DFT results

Calculations on Au on Ga's site in zinc-blende GaP in F-43m (charge +1, spin 3/2, about Td symmetry, nucleus: P with 4 Ga at 2.36 Å, 9.74 Å from the atom with the most spin, mean of 12 alike) with HSE06 (remark: the ground state is unsure; the isotropic part lacks core polarization) yield a ³¹P HFC A_xx (principal value of smallest magnitude) of 1.52 MHz, an intermediate-magnitude principal value of the ³¹P hyperfine tensor of 1.77 MHz and a ³¹P principal hyperfine coupling constant (largest in magnitude) of 4.90 MHz.